Calculated properties

Compound & Symmetry & Functional & Enthalpy of formation [eV/atom] \\
\hline
GeTaTe$_6$ & C2/m, #12 & r²SCAN+rVV10 & -0.19 \\
calcium lanthanum selenide (CaLa$_5$Se$_8$) & I-4, #82 & r²SCAN+rVV10 & -2.33 \\
rubidium sodium uranium chloride (RbNaUCl$_6$) & P-31c, #163 & r²SCAN+U & -2.17 \\
lithium barium arsenide (LiBa$_2$As$_2$) & C2/m, #12 & r²SCAN+rVV10 & -1.19 \\
Y2ZrPt2 & P4/mbm & r2SCAN & -1.02 \\
intermetallic Ir$_5$CuAl$_4$ & P4/mmm, #123 & r2SCAN & -0.82 \\
Ta2Fe3Co & P63/mmc & r2SCAN & -0.09 \\
sodium lithium plutonium chloride (NaLiPuCl$_5$) & C2/c, #15 & r²SCAN+rVV10 & -2.25 \\
La2Pt6GaSi & Pmmn & r2SCAN & -1.08 \\
cerium ruthenium germanide (Ce$_2$Ru$_3$Ge$_5$) & Ibam, #72 & r2SCAN & -0.67 \\
yttrium tantalum indium carbide (Y$_2$Ta$_4$In$_3$C$_3$) & C2/c, #15 & r2SCAN & -0.59 \\
ZnGe$_2$Cl$_6$ & C2/c, #15 & r²SCAN+rVV10 & -1.08 \\
intermetallic Sc$_3$ZrCo$_2$ & Pmc2$_1$, #26 & r2SCAN & -0.12 \\
intermetallic Au$_2$InAl & P2$_1$/m, #11 & r2SCAN & -0.31 \\
barium calcium chromium oxide (BaCaCr$_2$O$_8$) & P-3m1, #164 & r2SCAN & -2.52 \\
Na$_2$AgC$_2$O$_6$ & P2$_1$/c, #14 & r2SCAN & -1.46 \\
vanadium cobalt silicide (VCoSi) & F-43m, #216 & r2SCAN & -0.53 \\
cesium rubidium neptunium fluoride (Cs$_2$RbNpF$_8$) & I-4m2, #119 & r²SCAN+U & -3.34 \\
rubidium chromium titanium telluride (Rb$_2$Cr$_2$TiTe$_6$) & C2/m, #12 & r²SCAN+rVV10 & -0.80 \\
CuAu8Sn2 & Immm & r2SCAN & -0.02 \\
intermetallic YTi$_2$Rh$_4$Al & R-3m, #166 & r2SCAN & -0.87 \\
scandium rhodium phosphide (Sc$_4$Rh$_{12}$P) & Im-3m, #229 & r2SCAN & -0.76 \\
K2TlCuF6 & Fm-3m & r2SCAN & -2.33 \\
magnesium iridium boride (MgIr$_2$B$_2$) & I4/mmm, #139 & r2SCAN & -0.48 \\